According to transition-state theory on r2SCAN+rVV10, the reaction O-H* + Ru(tmm)(CO)3 → O-Ru(CO)3(tmm·H)* (Ru(tmm)(CO)3 = tricarbonyl(trimethylenemethane)ruthenium) at a full inhibitor layer of (tert-butyl)(dimethylamino)dimethylsilane (bound by SiMe2(tBu)(NMe2) + H* → SiC6H15* + C2H7N; 0.7 per nm²) on methylated a-SiO2 (SiOCH model) with 2.8 Si-CH3 and 1.4 OH per nm² (1.45 nm² surface unit cell, gas-phase pressure of 10 Pa) (remark: not checked against measurements; one patch of a glass that a learned potential made; the product can fall back, so it assumes a further step that takes 1 s; the slab may have a lower form; with estimated vibrations) has a log10 of the net rate per site in s⁻¹, ignoring competing reactions (150 °C) of -18.3, a log10 of the net rate per site in s⁻¹, ignoring competing reactions (250 °C) of -17.5 and a log10 of the net rate per site in s⁻¹, ignoring competing reactions (350 °C) of -16.9.
According to transition-state theory on rev-vdW-DF2//r2SCAN+rVV10, the reaction Ru(EtCp)2 → C14H17Ru* + H* (by C-H scission; Ru(EtCp)2 = bis(ethylcyclopentadienyl)ruthenium) at a full inhibitor layer of (dimethylamino)dimethyl(octyl)silane (bound by SiMe2(nOct)(NMe2) → SiC12H28N* + ½ H2; 1.3 per nm²), less one molecule per cell, on bare Cu(111) (1.48 nm² cell, gas at 10 Pa) (remark: not checked against measurements; assumes that the H is carried off; with estimated vibrations) has a log10 of the net rate per site in s⁻¹, ignoring competing reactions (150 °C) of -4.0, a log10 of the net rate per site in s⁻¹, ignoring competing reactions (250 °C) of -3.3 and a log10 of the net rate per site in s⁻¹, ignoring competing reactions (350 °C) of -2.8.
According to transition-state theory on optB88-vdW//r2SCAN+rVV10, the reaction [C4H9S]* + HfCl4 → Cl* + [C4H9S]HfCl3 at a full inhibitor layer of butanethiol (bound by BuSH → C4H9S* + ½ H2; 5.7 per nm²), less one molecule per cell, on clean Ir(111) surface (1.59 nm² surface unit cell, gas-phase pressure of 10 Pa) (remark: not checked against measurements; from a constrained structure, not a true saddle; the separated products may be too high; the top may be a constrained point on the way into the layer; with estimated vibrations) has a log10 of the net rate per site in s⁻¹, ignoring competing reactions (150 °C) of -10.2, a log10 of the net rate per site in s⁻¹, ignoring competing reactions (250 °C) of -8.3 and a log10 of the net rate per site in s⁻¹, ignoring competing reactions (350 °C) of -6.9.
According to transition-state theory on optB88-vdW//r2SCAN+rVV10, the reaction HfCp2Me2 → C12H15Hf* + H* (by C-H scission; HfCp2Me2 = bis(cyclopentadienyl)dimethylhafnium) at a full inhibitor layer of (dimethylamino)trimethylsilane (bound by SiMe3(NMe2) → SiC5H14N* + ½ H2; 1.9 per nm²), less one molecule per cell, on clean Ru(0001) surface (1.57 nm² surface unit cell, gas-phase pressure of 10 Pa) (remark: not checked against measurements; an unconfirmed saddle; no path to this product was searched; the inhibitors move aside, over an unknown barrier; with estimated vibrations) has a log10 of the net rate per site in s⁻¹, ignoring competing reactions (150 °C) of 4.1, a log10 of the net rate per site in s⁻¹, ignoring competing reactions (250 °C) of 4.1 and a log10 of the net rate per site in s⁻¹, ignoring competing reactions (350 °C) of 4.1.
At the transition-state theory on r2SCAN+rVV10 level, the reaction O-H* + Hf(NMe2)4 → O-Hf(NMe2)3* + HNMe2 (Hf(NMe2)4 = tetrakis(dimethylamido)hafnium) at a full inhibitor layer of (dimethylamino)trimethylsilane (bound by SiMe3(NMe2) + H* → SiC3H9* + C2H7N; 2.5 per nm²) on amorphous Si2N2O (1.7 NH2/nm², 3.4 OH/nm², 3.4 NH/nm²) (1.18 nm² surface unit cell, gas-phase pressure of 10 Pa) (remark: not checked against measurements; from a constrained structure, not a true saddle; its edge-sharing tetrahedra may be unusually reactive; one patch of a glass that a learned potential made; the final products' energy is unknown; the slab has a lower form; with estimated vibrations) shows a log10 of the net rate per site in s⁻¹, ignoring competing reactions (150 °C) of -50.3, a log10 of the net rate per site in s⁻¹, ignoring competing reactions (250 °C) of -42.4 and a log10 of the net rate per site in s⁻¹, ignoring competing reactions (350 °C) of -37.1.
At the transition-state theory on r2SCAN+rVV10 level, the reaction [C2H5S]* + Ru(EtCp)2 → EtCp* + [C2H5S]Ru(EtCp) (Ru(EtCp)2 = bis(ethylcyclopentadienyl)ruthenium) at a full inhibitor layer of ethanethiol (bound by EtSH → C2H5S* + ½ H2; 5.0 per nm²) on clean (100)-oriented TiN surface (1.78 nm² surface unit cell, gas-phase pressure of 10 Pa) (remark: not checked against measurements; a higher saddle may lie on the way; no saddle was found; other bonds change too; the products lie above the transition state; with estimated vibrations) shows a log10 of the net rate per site in s⁻¹, ignoring competing reactions (150 °C) of -41.6, a log10 of the net rate per site in s⁻¹, ignoring competing reactions (250 °C) of -33.0 and a log10 of the net rate per site in s⁻¹, ignoring competing reactions (350 °C) of -27.2.
At the transition-state theory on optB88-vdW//r2SCAN+rVV10 level, the reaction MoCl5 → MoCl4* + Cl* at a full inhibitor layer of butanethiol (bound by BuSH → C4H9S* + ½ H2; 7.0 per nm²), less one molecule per cell, on bare Rh(111) (0.99 nm² cell, gas at 10 Pa) (remark: not checked against measurements; an inhibitor lifts off the surface, over an unknown barrier; each molecule is taken to wait as the bound ion; from a constrained structure, not a true saddle; includes a rearrangement of the surface; its electronic state is in doubt; r2SCAN+rVV10's magnetism here may be an artefact; the adsorbed precursor is ionized, so this holds only at about one per cell; the inhibitors move aside, over an unknown barrier; the reference layer relaxed to a lower form; the top may be a constrained point on the way into the layer; with estimated vibrations) shows a log10 of the net rate per site in s⁻¹, ignoring competing reactions (250 °C) of -25.7, a log10 of the net rate per site in s⁻¹, ignoring competing reactions (400 °C) of -20.0 and a log10 of the net rate per site in s⁻¹, ignoring competing reactions (550 °C) of -16.5.
According to transition-state theory on rev-vdW-DF2//r2SCAN+rVV10, the reaction C11H26NSi* + H2O → C11H27NOSi + H* at a full inhibitor layer of (dimethylamino)dimethyl(octyl)silane (bound by SiMe2(nOct)(NMe2) → SiC11H26N* + CH3*; 1.3 per nm²) on bare W(110) (1.48 nm² cell, gas at 10 Pa) (remark: r2SCAN+rVV10 missed its lab check on layers' densities and losses; crowded by its periodic images; the adsorbed and transition states count from slightly different forms of the surface; the loss may only thin the layer; the reference surface relaxed to a lower form) has a log10 of the net rate per site in s⁻¹, ignoring competing reactions (150 °C) of -11.6, a log10 of the net rate per site in s⁻¹, ignoring competing reactions (250 °C) of -9.2, a log10 of the net rate per site in s⁻¹, ignoring competing reactions (350 °C) of -7.5 and a log10 of the net rate per site in s⁻¹, ignoring competing reactions (450 °C) of -6.3.